First-principles data

Calculations on the OH⁻ + Te(OH) fragmentation channel in DEA to gaseous Te(OH)2 with PBE0-D3(BJ)//ωB97X-D3(BJ) (remark: not checked against measurements) yield a thermochemical reaction threshold ΔE(0 K) of 1.19 eV.

Calculations on the gas-phase dissociative ionization e⁻ + SnMe(OMe) → SnMe + OCH3⁺ (rearranged) + 2 e⁻ with r2SCAN-D4//ωB97X-D3(BJ) (remark: not checked against measurements) yield a thermochemical reaction threshold ΔE(0 K) of 10.67 eV.